the calcium bismuth oxide CaBi2O4 (C2/m) was studied in r2SCAN+rVV10, where its Ca-projected mean phonon frequency equals 228 1/cm, its Bi-projected mean phonon frequency equals 105 1/cm and its O-projected mean phonon frequency equals 368 1/cm.
Valence-band holes in In3AgP2Te2 (P-4m2) was studied in r2SCAN + SOC (remark: The undoped crystal's own electrons and holes change the coefficient by 10 μV/K or more up to 10¹⁹ per cm³ at 600 K and up to 10²⁰ at 900 K, and the second set's often at heavier doping and lower temperature too. Those values, of which some even have their sign reversed, hang on the gap, and on giving electrons and holes the same relaxation time. r2SCAN usually makes a gap too narrow. HSE06 gives these bands a gap of 0.60 eV), where its Seebeck coefficient S at T = 600 K and doping concentration 1e+18 cm⁻³ equals -35 μV K⁻¹, its Seebeck coefficient S at T = 600 K and doping concentration 1e+19 cm⁻³ equals 410 μV K⁻¹, its Seebeck coefficient S at T = 600 K and doping concentration 1e+20 cm⁻³ equals 282 μV K⁻¹ and its Seebeck coefficient S at T = 600 K and doping concentration 1e+21 cm⁻³ equals 114 μV K⁻¹.
Conduction electrons in Sr2MgB2O6 (C2/m) was studied in r2SCAN + SOC, where its Seebeck coefficient S at T = 300 K and doping concentration 1e+18 cm⁻³ equals -446 μV K⁻¹, its Seebeck coefficient S at T = 300 K and doping concentration 1e+19 cm⁻³ equals -253 μV K⁻¹, its Seebeck coefficient S at T = 300 K and doping concentration 1e+20 cm⁻³ equals -95 μV K⁻¹ and its Seebeck coefficient S at T = 300 K and doping concentration 1e+21 cm⁻³ equals -34 μV K⁻¹.
Conduction electrons in lead zirconium oxide PbZrO3 (R-3) was studied in r2SCAN + SOC, where its Seebeck coefficient S at T = 600 K and doping concentration 1e+18 cm⁻³ equals -755 μV K⁻¹, its Seebeck coefficient S at T = 600 K and doping concentration 1e+19 cm⁻³ equals -557 μV K⁻¹, its Seebeck coefficient S at T = 600 K and doping concentration 1e+20 cm⁻³ equals -358 μV K⁻¹ and its Seebeck coefficient S at T = 600 K and doping concentration 1e+21 cm⁻³ equals -162 μV K⁻¹.